Calculated properties

With MACE-MPA-0 (machine-learned potential), we obtain for MgCdZn4O6 (Cm) a bulk modulus of 115 GPa. Calculations on Mo2F5 (C2/c, #15) with PET-OMat-S (machine-learned potential) (remark: not the ground state) yield a bulk modulus of 25 GPa. Calculations on NiAu2Fe (P4/mmm, #123) with MACE-MPA-0 (machine-learned potential) (remark: not the ground state) yield a bulk modulus of 155 GPa. With PBE, we obtain for WNbMo2 (Fm-3m) a bulk modulus of 249 GPa. Calculations on Cd3Mg3S5Te (P3m1) with PET-OMat-S (machine-learned potential) yield a bulk modulus of 49 GPa. With MACE-MPA-0+D3(BJ) (machine-learned potential), we obtain for NaSbO3 (P4/mbm, #127) a bulk modulus of 149 GPa. With PET-OMat-S (machine-learned potential), we obtain for Fe3Ru3Gd2Si4 (P2/m, #10) a bulk modulus of 148 GPa. Calculations on ordered Ba0.5Sr0.5NbO3 (P4/mmm, #123) with PBE yield a bulk modulus of 172 GPa. With MACE-MPA-0 (machine-learned potential), we obtain for Na2TeO (P31m) a bulk modulus of 23 GPa. With PBE+D3(BJ), we obtain for AgO4I (I-42m, #121) (remark: doubtful) a bulk modulus of 34 GPa. Measurements on CdTe (F-43m) find a bulk modulus of 42.1 GPa. With PBE+SOC, we obtain for wurtzite CdTe (P63mc) a bulk modulus of 35 GPa. Calculations on TaHfSi (Ima2, #46) with PET-OMAD-S (machine-learned potential) yield a bulk modulus of 161 GPa. In experiments on Rb (Im-3m), the bulk modulus is 2.5 GPa (bcc). With rev-vdW-DF2, we obtain for body-centered cubic Rb a bulk modulus of 5 GPa. With PBEsol, we obtain for CdSrO2 (P4/mmm, #123) (with the lattice vectors of SrFeO2) a bulk modulus of 221 GPa. Calculations on GaCu2BS4 (I-4, #82) with PET-MAD-S 1.6 (machine-learned potential) yield a bulk modulus of 93 GPa. Calculations on NbSiAs (P4/nmm) with PET-OMat-S (machine-learned potential) yield a bulk modulus of 153 GPa. With PET-MAD-S 1.6 (machine-learned potential), we obtain for Mo2TaN3 (P6_3/mmc, #194) a bulk modulus of 293 GPa. Calculations on In2Al2PBi3 (Pmm2) with PET-MAD-S 1.6 (machine-learned potential) yield a bulk modulus of 45 GPa. Calculations on Fe3Mn (Pm-3m, #221) with MEAM (force field) yield a bulk modulus of 164 GPa. Measurements on HfGeO4 (I41/a) find a bulk modulus of 242 GPa. With PBE, we obtain for HfGeO4 (Cmmm, #65) a bulk modulus of 208 GPa. With GFN1-xTB (tight binding), we obtain for SnSi5C6 (P3m1) a bulk modulus of 200 GPa. With SevenNet-l3i5 (machine-learned potential), we obtain for Co3Fe (Pm-3m) a bulk modulus of 213 GPa. With PET-OMat-S (machine-learned potential), we obtain for ordered In0.5Ga0.5Sb (P3m1, #156) a bulk modulus of 39 GPa. Calculations on In6WTi (C2/m, #12) with PET-OMat-S (machine-learned potential) yield a bulk modulus of 76 GPa. Calculations on ordered Sn0.375Ge0.375Si0.25 (P3m1, #156) with LDA yield a bulk modulus of 59 GPa. Calculations on Al3P2As (I-4m2, #119) with GFN1-xTB (tight binding) yield a bulk modulus of 69 GPa. As measured, Nb (Im-3m) has a bulk modulus of 170.3 GPa (bcc). With LDA, we obtain for Nb (Im-3m) a bulk modulus of 194 GPa. With PET-OMat-S (machine-learned potential), we obtain for ordered In0.25Ga0.25Al0.5N (P-42m, #111) a bulk modulus of 165 GPa. With PBEsol, we obtain for CuNiCo (I4mm, #107) a bulk modulus of 205 GPa. With PBE, we obtain for ordered Ta0.5Nb0.5P (Imm2, #44) a bulk modulus of 197 GPa. With GFN1-xTB (tight binding), we obtain for ordered GaP0.25As0.5Sb0.25 (Pmm2, #25) a bulk modulus of 59 GPa. Calculations on ZrTaCSi (R3m) with MACE-MPA-0 (machine-learned potential) yield a bulk modulus of 130 GPa.